* Sc3Rh4Al in R-3m, (01-18) facet: DFT (r2SCAN) vacuum work function 4.10 eV
* double perovskite strontium magnesium tungstate in I4/m, (100) facet: r2SCAN+rVV10 specific surface energy 1.44 J m⁻²
* Hf3TaWSi3N in P6_322: DFT (r2SCAN) B0 214 GPa
* GaAl4P5 in P2_1: the study of doping limits (r2SCAN, against HSE06's band edges) lowest Fermi level attainable by p-type doping, referenced to the VBM -0.39 eV, upper limit of the Fermi level under n-type doping, measured down from the CBM -0.29 eV, higher of the two doping limits, each measured into the gap from its band edge -0.29 eV
* SnSi9 in P-1: r2SCAN+rVV10 calculated density 2.91 g/cm^3, formation energy with respect to competing phases 50 meV per atom, cohesive energy (E_coh) 4.63 eV per atom
* Mg3In4 in Cmmm: r2SCAN+rVV10 B0 48 GPa
* Sc3SiB6 in P2/m, element: Si: DFT (r2SCAN) specific surface energy of the easiest face in its most favourable termination 1.03 J m⁻², proportion of silicon on the lowest-energy crystal face as viewed from above 93 %
* CsGe8Nb32Te32 in P4/m: r2SCAN+rVV10 atomic volume 29.2 Å^3/atom
* HfNb2C3 in Immm, (103) facet: DFT (r2SCAN) vacuum work function 3.44 eV
* Hf3TaRu4 in Im-3m: DFT (r2SCAN) atomic volume 16.5 Å^3/atom
* Rh2HfIn in I4/mmm, interstitial He: DFT (r2SCAN) (remark: in a cell of 16 atoms) Eb of one added He atom -4.11 eV, ΔV_rel(He_i) 10.6 Å³
* Si31P2Se32S31 in P1: vdW-DF3-opt2 calculated density 3.15 g/cm^3, formation energy with respect to competing phases 31 meV per atom
* A15 V3Ni, (210) facet: DFT (r2SCAN) specific surface energy 2.84 J m⁻²
* Ru4GeSi3 in R3: DFT (r2SCAN) shear elastic modulus 107 GPa, tensile modulus 275 GPa
* SrAg2SiS4 in I222: r2SCAN+rVV10 B0 56 GPa
* Be2TeS in Pna2_1: hybrid DFT (HSE06) computed energy band gap 3.56 eV
* Ta3C2 in R3m, (01-12) facet: DFT (r2SCAN) specific surface energy 3.02 J m⁻²
* SrLaAlTiO6 in R3: DFT (r2SCAN) calculated density 5.80 g/cm^3, formation energy with respect to competing phases 8 meV per atom, cohesive energy (E_coh) 6.63 eV per atom
* Hf2NSe2 in R-3m, (0001) facet: vdW-DF-cx specific surface energy 0.21 J m⁻²
* W3IrC2 in P-6m2: DFT (r2SCAN) shear elastic modulus 234 GPa, tensile modulus 581 GPa
* Hf4Al3Ge5 in Pmm2: DFT (r2SCAN) calculated density 9.07 g/cm^3, formation energy with respect to competing phases 29 meV per atom, cohesive energy (E_coh) 5.15 eV per atom, density of states at the Fermi level 0.31 per eV per atom
* Ti6Ga2C3Bi2 in P-3m1: r2SCAN+rVV10 ΔHf -0.73 eV per atom
* HfSi2N4 in P-3m1, neutral N vacancy (V_N), N-rich regime: DFT (r2SCAN) formation energy 3.93 eV
* In2HfO3 in Pnma: r2SCAN+rVV10 atomic volume 19.4 Å^3/atom
* Ru5Pd2 in R-3m: DFT (r2SCAN) atomic volume 13.9 Å^3/atom
* ZrIrPt2 in P4/mmm, (111) facet: learned potential, on a structure that it relaxed and DFT didn't E_ads of CO (MLIP energy and geometry, no DFT relaxation) -2.16 eV
* Mg2Al2Se5 in R-3m: hybrid DFT (HSE06) computed Eg (direct) 2.13 eV, bandgap calculated with spin–orbit coupling (SOC) 1.99 eV
* Mg5O4(OH)F in P-3m1: r2SCAN+rVV10 atomic volume 9.3 Å^3/atom
* PbNd3Sb4Se4S8 in P1: r2SCAN+rVV10 B0 46 GPa
* Ca3Ho3MnBi2 in P-62m: DFT (r2SCAN) B0 42 GPa
* Sr12PbBi5PtSc5O36 in P1: r2SCANh bandgap calculated with spin–orbit coupling (SOC) 1.70 eV, formation energy with respect to competing phases 3 meV per atom
* K2BiS2 in P21/c: DD-r2SCANH with spin-orbit coupling computed energy band gap 2.61 eV